clean Ge(001)-2×1, reaction AsCl3(g) → AsCl2* + Cl* (dissociative adsorption; the two halves go to the two atoms of one dimer) at whichever two nearby dimer atoms give the lowest path (bare Ge and bare Ge), 2.56 nm² cell by r2SCAN+rVV10 -> length of the newly formed As-Ge bond in the product 2.48 angstrom, length of the newly formed Cl-Ge bond in the product 2.21 angstrom